{"formula": "bulk GaN (P63mc) in which chlorine occupies 2.78% of the nitrogen positions (impurity density 1.2×10²¹ cm⁻³)", "case": "periodically repeated neutral dopants, lattice constants fixed at the undoped r2SCAN values, no SOC", "xc": "HSE06 on r2SCAN geometries", "remark": "not checked against measurements", "EF − EC (rigid-band approximation, undoped host at the same electron concentration) [eV]": 1.807, "electronic density of states at EF from the undoped band structure, rigidly filled with the same number of conduction electrons [per eV per cm³]": 3.2e+21}
{"formula": "c-SrTiO₃:Cl (Pm-3m) with Cl_O on 4.17% of O sites, 2.1×10²¹ cm⁻³", "case": "periodically repeated neutral dopants, lattice constants fixed at the undoped r2SCAN values, no SOC", "xc": "HSE06 on r2SCAN geometries", "remark": "not checked against measurements; forms that distort the whole host were lower", "EF − EC (rigid-band approximation, undoped host at the same electron concentration) [eV]": 0.242, "electronic density of states at EF from the undoped band structure, rigidly filled with the same number of conduction electrons [per eV per cm³]": 1.5e+22}
{"formula": "As-substituted Si₃Ge (P-4m2, 1.04% of Si atoms replaced, dopant density 3.8×10²⁰ cm⁻³)", "case": "ordered alloy, neutral dopant supercell, mm2 site bonded to 2 Si and 2 Ge, cell not relaxed after doping (undoped r2SCAN lattice), no spin-orbit", "xc": "TASK on r2SCAN geometries", "remark": "not checked against measurements; another form is close in energy, and other methods may prefer it; the sampled k-points may miss some valleys", "Fermi level relative to the conduction band minimum [eV]": 0.338}
{"formula": "GaAlAs₂ (space group P-4m2) with 6.25% of the As atoms replaced by Se (1.4×10²¹ cm⁻³)", "case": "neutral dopants arranged periodically in an ordered alloy, fixed undoped r2SCAN cell, without spin-orbit interaction", "xc": "LAK on r2SCAN geometries", "remark": "not checked against measurements", "EF − EC (rigid-band approximation, undoped host at the same electron concentration) [eV]": 0.498, "electronic density of states at EF from the undoped band structure, rigidly filled with the same number of conduction electrons [per eV per cm³]": 7.5e+21}
{"formula": "bulk AlSb (F-43m) in which S substitutes for 6.25% of the Sb (N_S = 1.1×10²¹ cm⁻³)", "case": "periodic impurity array (q = 0), undoped r2SCAN+rVV10 latt. params., w/o SOC", "xc": "TASK on r2SCAN geometries", "remark": "not checked against measurements; the band is ill-defined, so it's taken as rigid; dopant states pin the Fermi level, so the carrier count is an estimate", "Fermi level relative to the conduction band minimum [eV]": 0.258}
{"formula": "Ia-3 In₂O₃ with 9.5×10²⁰ Re atoms/cm³ occupying 3.12% of the In positions", "case": "r2SCAN cell dimensions of the dopant-free crystal, periodic neutral dopants on 6-coordinate sites with O ligands, local point group -3, spin-orbit effects excluded", "xc": "LAK on r2SCAN geometries", "remark": "not checked against measurements", "penetration of the Fermi level into the conduction band of the impurity-free host with as many electrons in a uniform positive background [eV]": 1.174}
{"formula": "anatase TiO2 (I41/amd) with Ta on 6.25% of the Ti sites (1.8×10²¹ cm⁻³)", "case": "periodic array of neutral dopants, at the undoped r2SCAN lattice, no spin-orbit coupling", "xc": "LAK on r2SCAN geometries", "remark": "not checked against measurements", "Fermi level relative to the conduction band minimum [eV]": 0.446}
{"formula": "B-doped ZnO (P63mc, 1.39% of Zn sites substituted, 5.9×10²⁰ cm⁻³)", "case": "periodically repeated neutral dopants, lattice constants fixed at the undoped r2SCAN values, no SOC", "xc": "LAK on r2SCAN geometries", "remark": "not checked against measurements", "EF − EC (rigid-band approximation, undoped host at the same electron concentration) [eV]": 0.835, "electronic density of states at EF from the undoped band structure, rigidly filled with the same number of conduction electrons [per eV per cm³]": 1.4e+21}
{"formula": "InGaZnO₄ (space group R3m) with 1% H substitution on the O sublattice (4.9×10²⁰ cm⁻³)", "case": "Ga and Zn in separate layers, periodic neutral dopants, site beside 1 Ga and 3 Zn, undoped r2SCAN lattice, no SOC", "xc": "DFT (r2SCAN)", "remark": "not checked against measurements", "penetration of the Fermi level into the conduction band of the impurity-free host with as many electrons in a uniform positive background [eV]": 0.789}
{"formula": "Zn2SnO4 (P4122) with Ce on 3.12% of the Zn sites (7.7×10²⁰ cm⁻³)", "case": "periodic array of neutral dopants, site beside 4 O, at the undoped r2SCAN lattice, no spin-orbit coupling", "xc": "LAK on r2SCAN geometries", "remark": "not checked against measurements; the relaxation didn't fully converge", "EF − EC (rigid-band approximation, undoped host at the same electron concentration) [eV]": 0.945, "electronic density of states at EF from the undoped band structure, rigidly filled with the same number of conduction electrons [per eV per cm³]": 1.5e+21}
{"formula": "ZnSe (F-43m) with Al on 1.56% of the Zn sites (3.4×10²⁰ cm⁻³)", "case": "periodic array of neutral dopants, at the undoped r2SCAN lattice, no spin-orbit coupling", "xc": "LAK on r2SCAN geometries", "remark": "not checked against measurements", "penetration of the Fermi level into the conduction band of the impurity-free host with as many electrons in a uniform positive background [eV]": 0.803}
{"formula": "P-4m2 InAlP₂ doped with 1.4×10^21 cm^-3 Se on P sites (6.25% substitution)", "case": "neutral dopants arranged periodically in an ordered alloy, fixed undoped r2SCAN cell, without spin-orbit interaction", "xc": "HSE06 on r2SCAN geometries", "remark": "not checked against measurements", "EF − EC (rigid-band approximation, undoped host at the same electron concentration) [eV]": 0.415, "electronic density of states at EF from the undoped band structure, rigidly filled with the same number of conduction electrons [per eV per cm³]": 6.9e+21}